Calculated properties

When V_O with added N near the a-HfO2/a-In2O3 interface (6.5 Å deep in a-In2O3, measured from interface 1) is calculated with HSE06 (remark: one site in one model; shallow levels aren't counted; includes a wider rearrangement of the stack), the thermodynamically stable charge state for all Fermi levels in the gap of amorphous In2O3 is 4 e.